Calculated properties

## amorphous InGaZnO4 (cooled at 3 K/ps), O atom (bonded to 1 In, 2 Ga and 1 Zn at 1.88 to 2.45 Å), defect-free, quenched sample 1
r²SCAN with semicore states results
remark: such values missed their lab check; a learned potential made the glass
¹⁷O quadrupolar coupling constant C_Q: -5.10 MHz

## amorphous In-Ga-Zn-O (In:Ga:Zn = 4:1:1), O atom (of a hydroxyl; neighbours In at 2.12 Å (which has 6 O), In at 2.27 Å (4 O), In at 2.48 Å (6 O); H at 0.987 Å; 0.99 Å from the defect) at interstitial H (charge -1; as a hydroxyl; nearest metals In at 2.3 Å, Zn at 2.4 Å, In at 2.5 Å, Zn at 2.5 Å and In at 2.7 Å)
r2SCAN results
remark: such values missed their lab check; a learned potential made the glass; it may ionize in a larger cell; metals trap two of the electrons, and in HSE06 such forms are almost never as stable as charge +1; the sign means little, as η is near 1
¹⁷O quadrupolar coupling constant C_Q: -4.26 MHz
ηQ: 0.90

## amorphous In-Ga-Zn-O (In:Ga:Zn = 1:3:2), O atom (bonded to 3 Ga; 3.86 Å from the defect) at interstitial H (charge -1; as H on metal; nearest metals In at 1.8 Å, Zn at 2.2 Å, Zn at 2.9 Å, Zn at 2.9 Å and Ga at 3.1 Å)
r2SCAN results
remark: such values missed their lab check; a learned potential made the glass; usually not the lowest form at this charge; includes a lasting rearrangement of the glass
¹⁷O quadrupolar coupling constant C_Q: 4.78 MHz
ηQ: 0.09

## amorphous In-Ga-Zn-O (In:Ga:Zn = 4:2:3), O atom (bonded to 2 In and 1 Zn; 3.66 Å from the defect) at an O vacancy (charge +2; the missing O was bonded to 3 In and 1 Ga; nearest metals In at 2.0 Å, In at 2.4 Å, In at 2.7 Å, Ga at 2.9 Å and In at 3.2 Å)
r2SCAN results
remark: such values missed their lab check; a learned potential made the glass
¹⁷O quadrupolar coupling constant C_Q: 4.55 MHz
ηQ: 0.50

## amorphous ternary oxide containing indium and gallium in a mole ratio of 3 to 1, O atom (bonded to 2 In and 1 Ga; 2.58 Å from the defect) at interstitial H (charge -1; as a hydroxyl; nearest metals Ga at 2.4 Å, Ga at 2.5 Å, In at 2.7 Å, Ga at 2.8 Å and In at 3.0 Å)
HSE06 on r²SCAN geometries results
remark: such values missed their lab check; a learned potential made the glass; it may ionize in a larger cell; metals trap two of the electrons, and in HSE06 such forms are almost never as stable as charge +1; includes a lasting rearrangement of the glass
¹⁷O quadrupolar coupling constant C_Q: 4.59 MHz

## amorphous In-Ga-Zn oxide (In:Ga:Zn = 5:1:3), O atom (bonded to 3 In and 1 Zn; 2.55 Å from the defect) at an O vacancy holding two H (charge +2; as one H on metal and a hydroxyl; the missing O was bonded to 3 In and 1 Zn; nearest metals In at 2.0 Å, In at 2.5 Å, In at 2.6 Å, Zn at 2.6 Å and In at 3.6 Å)
r2SCAN results
remark: such values missed their lab check; a learned potential made the glass
¹⁷O quadrupolar coupling constant C_Q: 1.46 MHz
ηQ: 0.65

## amorphous In-Ga-Zn oxide (In:Ga:Zn = 1:1:2), O atom (bonded to 1 In, 2 Ga and 1 Zn; to 2 Ga and 1 Zn without the defect; 3.04 Å from the defect) at an O vacancy (charge 0; the missing O was bonded to 2 In and 2 Zn; nearest metals Zn at 1.7 Å, In at 2.2 Å, In at 2.6 Å, Zn at 3.0 Å and Ga at 3.1 Å)
LAK on r²SCAN geometries results
remark: such values missed their lab check; a learned potential made the glass
¹⁷O quadrupolar coupling constant C_Q: 3.36 MHz

## amorphous In-Ga-Zn-O (In:Ga:Zn = 2:1:2), O atom (bonded to 2 Ga and 1 Zn; 2.93 Å from the defect) at interstitial H (charge -1; as a hydroxyl; nearest metals Zn at 2.3 Å, Ga at 2.5 Å, Ga at 2.5 Å, Zn at 2.6 Å and Zn at 2.8 Å)
r2SCAN results
remark: such values missed their lab check; a learned potential made the glass; metals trap two of the electrons, and in HSE06 such forms are almost never as stable as charge +1
¹⁷O quadrupolar coupling constant C_Q: 4.61 MHz
ηQ: 0.42